First-principles data

| formula | symmetry | case | functional | remark | result |
|---|---|---|---|---|---|
| C₁₈H₁₈Br₂N₂ | #14 | V_C defect, site 4e at 0.19 0.09 0.39, in equilibrium with the phases into which the crystal would decompose | r²SCAN+rVV10 with HSE06 band edges | - | formation energy ΔE_f with the Fermi level at the center of the bandgap 0.97 eV |
| bixbyite Sc₂O₃ | - | Ruᵢ defect | DD-RSH-CAM | further charges may be stable | ε(+/0) − E_v 5.74 eV; E_c − ε(+/0) 1.55 eV |
| BaVO₃Cl(100) | #62 | Ba termination above O, from the bulk band edges | HSE06 | - | E_vac − E_CBM 2.5 eV |
| Gd₃Co₂Ge₄(001) | #12 | a half-occupied layer of Ge termination above Gd | r²SCAN | - | E_vac − E_F 3.5 eV |
| ZrRhSn(0001) | #190 | Zr₃Rh termination above Rh and, on the other side, Rh termination above 3 Sn | r²SCAN | - | mean surface excess energy per unit area 1.88 J/m²; mean tensile surface stress averaged over in-plane directions 1.3 N/m |
| RbCd₃Br₇ | #12 | - | r²SCAN+rVV10 | - | energy above the convex hull 69 meV atom⁻¹; crystal binding energy relative to isolated atoms 2.55 eV atom⁻¹; density ρ 4.94 g/cm3 |
| Sr₃P₄ | #43 | C_P defect, site 16b at 0.08 0.5 1.0 | HSE06 | - | ε(+/0) − E_v 0.99 eV; E_c − ε(+/0) 0.50 eV; ε(0/-) − E_v 1.31 eV; E_c − ε(0/-) 0.19 eV |
| K₂Cu₃(SeO₃)₄(011̄) | #2 | O termination above Se, from the bulk band edges | r²SCAN | - | IP 5.7 eV |
| Zn₄P₆N₁₂Se(211) | #217 | a half-occupied layer of N termination above N, from the bulk band edges | HSE06 | - | IP 7.6 eV |
| Pr₂Zn₆Ge₃(101̄0) | #189 | Ge termination above Pr | r²SCAN | - | average surface stress (f_xx + f_yy)/2 (positive in tension) 0.1 N/m |
| La₂(SeO₃)₃ | #62 | V_O defect, site 8d at 0.07 0.04 0.85, in the growth that favours it most | r²SCAN with HSE06 band edges | further charges may be stable | formation energy ΔE_f with the Fermi level at the center of the bandgap 0.76 eV |
| zinc-blende BN | - | diffusion of interstitial fluorine, q=+1 | RPA+ on HSE06's orbitals | r2SCAN's barrier changed by +0.38 eV from the smaller supercell to the larger, so it may not be converged in the cell's size; r2SCAN's value in the smaller cell, where this and the later corrections are taken, differs from the larger cell's by 0.23 eV; The program warned of gap_may_close; this method missed its lab check | migration barrier in all three dimensions 1.85 eV |